Computed values

r²SCAN gives Ni$_{2}$CoFe (No. 139) (-2.4% biaxial strain in the (001) plane) a calculated band-gap energy of 0.00 eV.
r²SCAN gives Co$_{4}$Ge (No. 15) a calculated band-gap energy of 0.00 eV.
HSE predicts that AlGa2InMn2 (Pmm2, #25) (Pmm2 order with 100% unlike pairs) has a calculated band-gap energy of 0.00 eV.
HSE predicts that Rb2MnCl6 (Fm-3m) (spins tetrahedral) has a calculated band-gap energy of 2.29 eV.
HSE predicts that Sn3Ge2 (Cm) (+3.6% shear strain between [100] and [010]) has a calculated band-gap energy of 0.00 eV.
r2SCAN+SOC gives Au$_{2}$RbPSe$_{4}$ (No. 23) (+2.25% biaxial strain in the (001) plane) a calculated band-gap energy of 1.41 eV.
CAM-B3LYP predicts that TiAlAgSe$_{4}$ (No. 82) has a calculated band-gap energy of 4.70 eV.
HSE gives WTa$_{3}$S$_{6}$ (No. 146) a calculated band-gap energy of 0.00 eV.
r²SCAN gives TaSe$_{5}$ (No. 63) a calculated band-gap energy of 0.00 eV.
HSE predicts that ZrAg$_{2}$MgSe$_{4}$ (No. 82) (+3.6% biaxial strain in the (001) plane, other dimensions held) has a calculated band-gap energy of 2.60 eV.
r²SCAN gives CaCoNi2Ga4 (R-3m) (+0.75% biaxial strain in the (10-10) plane) a calculated band-gap energy of 0.00 eV.
mBEEF predicts that VTiMnSe$_{4}$ (No. 8) (spins up-up-down-down) has a calculated band-gap energy of 0.00 eV.
HSE predicts that Pt$_{2}$NbTaSe$_{6}$Te$_{2}$ (No. 156) has a calculated band-gap energy of 0.00 eV.
GGA-PBEsol gives CuGdSi (No. 194) (-4.5% biaxial strain in the (10-10) plane, other dimensions held) a calculated band-gap energy of 0.00 eV.
GGA-PBEsol predicts that In$_{2}$F$_{3}$ (No. 12) (-0.75% biaxial strain in the (001) plane) has a calculated band-gap energy of 0.97 eV.
HSE gives Al$_{2}$Ga$_{2}$BAs$_{5}$ (No. 1) (P1 order with 63% unlike pairs) a calculated band-gap energy of 1.48 eV.
HSE gives Ga$_{4}$Sb$_{3}$PS$_{4}$ (No. 8) a calculated band-gap energy of 0.87 eV.
HSE predicts that Mo$_{3}$Ti$_{5}$ (No. 123) (-2.25% uniaxial strain along [001]) has a calculated band-gap energy of 0.00 eV. In experiments on unstrained Ti0.625Mo0.375 (alloy, bcc, Im-3m), the band gap is 0 eV (a metal, no gap).
rev-vdW-DF2 predicts that tetragonal Bi4RuCl2 (I4/m, #87) has a calculated band-gap energy of 0.40 eV.
GGA-PBEsol gives TiNbRu2Co2 (Imm2) (+0.75% biaxial strain in the (010) plane) a calculated band-gap energy of 0.00 eV.
HSE predicts that Sn$_{6}$Ru$_{5}$Co (No. 12) has a calculated band-gap energy of 0.00 eV.
HSE predicts that Ba2UCdO6 (Fm-3m) has a calculated band-gap energy of 3.75 eV.
optPBE-vdW predicts that Be$_{4}$KAs$_{3}$ (No. 123) has a calculated band-gap energy of 0.57 eV.
HSE predicts that Sn$_{4}$AlTl$_{3}$ (No. 65) has a calculated band-gap energy of 0.00 eV.